quartz (silica) (P3<sub>1</sub>21, #152), +2.25% biaxial strain in the (0001) plane, other dimensions held by PBEsol -> average nearest-neighbor distance ⟨d<sub>NN</sub>⟩ 1.622 Å, shortest Si–X distance (X in the first shell) 1.622 Å, d<sub>max</sub> from Si to its first coordination shell 1.624 Å
orthorhombic MgCu<sub>3</sub>O<sub>4</sub> (Amm2, #38) by PBEsol -> V/N 12 Å3/atom